Computed values

| crystal | space group | method | minimum vertical gap Eg,dir in qsGW [eV] |
|---|---|---|---|
| ordered Hg₀.₅Cd₀.₅Se₀.₅S₀.₅ | No. 160 | QSGW | 1.15 |
| Pd₂P₂O₇ | No. 15 | QSGW | 5.09 |
| ordered Hg₀.₅Cd₀.₅Te₀.₂₅Se₀.₇₅ | No. 5 | QSGW | 0.97 |
| TlBiSe₂ | No. 166 | QSGW | 0.72 |